Calculated properties

At the HSE06 level, NaLi2BiCl6 [R3] (on the lattice of NaLi2BiBr6) shows a mean nearest-neighbour distance of 2.564 Å and a mean distance between the chlorine site and the 4 closest atoms of 2.876 Å.

At the r2SCAN level, Ti3RhAl3Sn2 [P-62m] (on the lattice of Sc3RhAl3Sn2) shows a mean nearest-neighbour distance of 2.668 Å and a mean distance between the titanium site and the 11 closest atoms of 3.092 Å.

According to r2SCAN, Cu4SnSb [P4/mmm] (on the lattice of Ag4SnSb) has a mean nearest-neighbour distance of 2.790 Å and a mean distance between the copper site and the 10 closest atoms of 3.003 Å.

According to r2SCAN, PbSnTeSe [P21/m] (+3.6% shear strain between [100] and [010]) has a mean nearest-neighbour distance of 3.038 Å, a shortest center-to-vertex distance in the Pb coordination polyhedron of 3.112 Å and a first-shell Pb bond distance (max.) of 3.275 Å.

According to r2SCAN, silver(II) sulphate (AgSO4) [P-1] (+3% biaxial strain in the (010) plane, other dimensions held) has a mean nearest-neighbour distance of 1.594 Å, a shortest center-to-vertex distance in the S coordination polyhedron of 1.471 Å and a first-shell S bond distance (max.) of 1.499 Å.

According to r2SCAN, ZnInF6 [R-3] (+5.4% shear strain between [0001] and [1-100]) has a mean nearest-neighbour distance of 1.945 Å, a shortest center-to-vertex distance in the Zn coordination polyhedron of 1.906 Å and a first-shell Zn bond distance (max.) of 1.976 Å.

At the r2SCAN level, tungsten digermanide (WGe2) [P6222] (on the lattice of CrGe2) shows a mean nearest-neighbour distance of 2.564 Å and a mean distance between the tungsten site and the 10 closest atoms of 2.635 Å.

At the r2SCAN level, V3N [P6322] (on the lattice of Fe3N) shows a mean nearest-neighbour distance of 1.901 Å and a mean distance between the vanadium site and the 2 closest atoms of 1.901 Å.

According to r2SCAN, TaAu [P21/m] (on the lattice of VAu) has a mean nearest-neighbour distance of 2.741 Å and a mean distance between the tantalum site and the 12 closest atoms of 2.811 Å.

According to HSE06, wurtz-stannite Ag2CdSiS4 (+1.6% biaxial strain in the (010) plane, other dimensions held) has a mean nearest-neighbour distance of 2.303 Å, a shortest center-to-vertex distance in the Ag coordination polyhedron of 2.578 Å and a first-shell Ag bond distance (max.) of 2.618 Å.

According to PBEsol, In5N3Sb2 [R-3m] (on the lattice of In5N3As2) has a mean nearest-neighbour distance of 2.492 Å and a mean distance between the antimony site and the 6 closest atoms of 2.895 Å.

At the r2SCAN level, WCu [P63/mmc] (on the lattice of NbCu) shows a mean nearest-neighbour distance of 2.469 Å and a mean distance between the tungsten site and the 6 closest atoms of 2.595 Å.